First-principles data

We ran r2SCAN+SOC on Cl4O2OsRb2 (space group I4/mmm) and found that its E_g (r2SCAN+SOC) is 1.87 eV.